2H-SiC (P63mc), interstitial Co; the study of a defect (r²SCAN, against HSE06's band edges); defect's formation energy in mid-gap, under the growth that favours it 5.16 eV; interstitial's formation energy in mid-gap, from its element 4.79 eV
LiCa₄B₃N₆ (No. 229); r2SCAN; density 2.66 g/cm³; energy above competing phases -40 meV/atom; cohesive energy 5.43 eV/atom; vs experiment: density 2.615 g/cm³ (cubic, X-ray density)
cubic CsMnF3 (Pm-3m); r²SCAN+U; magnetic moment 0.00 μB per atom
La₂Cu₂Ag (No. 65); r2SCAN; shear modulus 17 GPa; Young's modulus 47 GPa